When Na2La2Th5 (P-3m1, no. 164) is calculated with r²SCAN+rVV10, the A({0001})/A_total from the Wulff construction is 61 %.
When KNa2LaPd6B2 (P6/mmm, no. 191) (face: (0 0 1)) is calculated with r²SCAN, the A({0001})/A_total from the Wulff construction is 48 %.
We ran r²SCAN on Sc2Nb2AlC2Cl (P-6m2) and found that its A({0001})/A_total from the Wulff construction is 64 %.
When RbNa2CaPd6B2 (P6/mmm) (face: (0 0 1)) is calculated with r²SCAN, the A({0001})/A_total from the Wulff construction is 47 %.